Computed values

the gas-phase reaction AlCl2Br → AlCl2 + Br was studied in PBE0-D3(BJ) (remark: not checked against measurements), where its bond dissociation enthalpy at 298 K equals 401.5 kJ/mol and its reaction entropy at 298 K and 1 bar equals 131 J/(mol K).

A Cl atom (bonded to Hf, and to 2 Mo of the surface) of intact adsorbed HfCl4 on O-covered Mo(110) (0.50 ML, threefold sites, 2×1) (surface coverage 0.89 nm⁻²) was studied in r²SCAN ΔSCF on r²SCAN+rVV10 geometries (remark: not checked against measurements; at best metastable, as a reacted form is lower), where its core-level Cl 2p3/2 binding-energy shift (relative to Cl bonded to Hf in gaseous HfCl4, after adding the adsorbate-free surface's work function) equals -2.09 eV, its initial-state part of the Cl 2p3/2 shift (relative to Cl bonded to Hf in gaseous HfCl4, after adding the adsorbate-free surface's work function) equals 0.49 eV and its final-state (screening) part of the Cl 2p3/2 shift (relative to Cl bonded to Hf in gaseous HfCl4, after adding the adsorbate-free surface's work function) equals -2.58 eV.

the gas-phase dissociation Hf(NMe2)⁺ → Hf⁺ + NMe2 was studied in ωB97M-V//ωB97X-D3(BJ) (remark: not checked against measurements; spin-contaminated; an atom's spin-orbit lowering may be too small), where its dissociation energy at 0 K equals 4.43 eV.

Within r²SCAN-D4//ωB97X-D3(BJ), dissociative electron attachment to gas-phase CH2FCN yielding F⁻ and CH2CN (parent molecule: fluoroacetonitrile) (remark: not checked against measurements) is found to have a thermochemical threshold energy at 0 K of 0.65 eV.